Computed values

## DyRhSi (Pnma, orthorhombic)
linear response in r2SCAN results
electron-phonon coupling constant λ: 0.43

## NbSiSb (P4/nmm)
r²SCAN results
bulk modulus B: 142 GPa